Calculated properties

Ba8Au2AgP [P2/m], neutral N interstitial, 24-atom cell | HISS | electronic DOS in a window of about ±0.4 eV centered on the Fermi energy 0.574 states/eV per atom
CaZrN2 [Imma] | PBEsol | electronic DOS in a window of about ±0.4 eV centered on the Fermi energy 0.135 states/eV per atom
BaMg2LaCo [P4/mmm], neutral Mg vacancy, 30-atom cell | r2SCAN+SOC | electronic DOS in a window of about ±0.4 eV centered on the Fermi energy 0.723 states/eV per atom
Ta15Ru [Pm-3m, #221], neutral V_Ta defect (site 4 of 4), 32-site supercell | r2SCAN+D3(BJ) | electronic DOS in a window of about ±0.4 eV centered on the Fermi energy 1.046 states/eV per atom
Sr2CaAl9 [R-3m], neutral Al vacancy (site 3 of 3), 48-atom cell | MS-B86bl | electronic DOS in a window of about ±0.4 eV centered on the Fermi energy 0.396 states/eV per atom
HfTi4C5 [I4/m, #87], neutral V_Hf defect, 40-site supercell | TPSS | electronic DOS in a window of about ±0.4 eV centered on the Fermi energy 0.230 states/eV per atom
In5Se6 [C2/m] | HSE06 | electronic DOS in a window of about ±0.4 eV centered on the Fermi energy 0.189 states/eV per atom
Fe5Ni3 [Cmmm, #65], neutral Fe_Ni defect (next to 8 Fe and 4 Ni), 32-site supercell | PBEsol | electronic DOS in a window of about ±0.4 eV centered on the Fermi energy 1.251 states/eV per atom | spin polarization near the Fermi level -9.04 % | total spin moment per cell 56.01 μ_B | largest on-site spin moment 2.422 μ_B